pyroxene-type BiGaO3(0 1 0) surface was studied in band alignment in G0W0 (on r2SCAN's bands), where its G0W0 barrier min(Φe, Φh) for injection from GaAs equals 0.13 eV.